Simulation summary

Formula; Symmetry; System; Theory; Remark; Result
alpha-beryllium monoxide; -; interstitial Cu diffusion, path: the lowest for long-range travel within one plane, charge 0; r2SCAN meta-GGA; "a rival form or path lies close; not checked against measurements"; pressure derivative of the migration barrier, dE_m/dP 1.1 Å^3
cubic BAs; F-43m; Zr migration by the vacancy mechanism, path: the lowest for long-range travel, on B's site, paired with a vacancy of B, charge -2; HSE06 hybrid DFT; "a rival form or path lies close; not checked against measurements"; "pressure derivative of the migration barrier, dE_m/dP -0.8 Å^3; biaxial strain sensitivity of the activation energy for migration, (001) plane, tension positive, signed minimum over orientations -197 meV/%; dE_m/dε for in-plane biaxial strain, (001) plane (ε > 0 in tension, max. over orientations) 154 meV/%; min. dE_m/dε over orientations (uniaxial stress ∥ [110], tensile ε > 0) -186 meV/%; maximum strain derivative of the migration barrier over orientations, uniaxial stress along [110] (tensile strain positive) 145 meV/%"